compound  space group  system  method  remark  result
MgIr2S4  Fd-3m  -  DFT-HSE06  -  calculated E_g (direct) 2.27 eV; calculated band gap with SOC 2.26 eV
Rb3Zr2I7  C2/c  -  DFT-PBEsol  -  shear modulus 8 GPa; Young's modulus E 19 GPa
Cs8LaIr7O24  R-3m  -  a learned potential, on slabs that it relaxed and DFT didn't  -  area-weighted surface energy of the Wulff shape (MLIP-relaxed slabs, no DFT relaxation) 0.53 J/m2; fractional contribution of the dominant facet family to the Wulff surface area, using MLFF-relaxed rather than DFT-relaxed slabs 58 %; flatness of the equilibrium crystal shape from slabs relaxed with a machine-learning potential rather than DFT 1; elongation of the Wulff construction from slabs optimized with a machine learning interatomic potential but not with DFT 2.06; Wulff shape sphericity (MLIP-relaxed slabs, no DFT relaxation) 0.87
LaO16Sc8Sr3  Pm, No. 6  -  DFT-r2SCAN  -  bulk modulus K 158 GPa
Cd2HoNbO6  P2_1, No. 4  -  DFT-r2SCAN  -  E_f -2.56 eV/atom
Mg20O26Ti7  R3m, No. 160  -  DFT-r2SCAN  the magnetic order is undecided  largest local moment 0.97 μB; net magnetization 0.00 T; lowest energy among non-FM spin configurations, referenced to FM -1 meV per magnetic atom
Na2GaF5  Cmcm  -  DFT-r2SCAN  -  mass density 3.06 g/cm3; energy relative to competing phases 32 meV per atom; atomization energy per atom 4.15 eV/atom
BiLa4NOSn  Pmn2_1, No. 31  (120) face  DFT-r2SCAN  -  molecular NH3 adsorption energy (DFT, r2SCAN) -0.92 eV
AlRe5V3W  I4/mmm, No. 139  -  DFT (LDA)  -  volume per atom 13.7 Å3/atom
Cu2P4ScYZn2  P3m1, No. 156  -  DFT-r2SCAN  -  E_f -0.86 eV/atom
F3In  Pnma, No. 62  -  r²SCAN+rVV10  -  magnetic moment 0.00 μ_B/atom
Ba3In2O6  I4/mmm, No. 139  (001) face  DFT-r2SCAN  -  IP 4.40 eV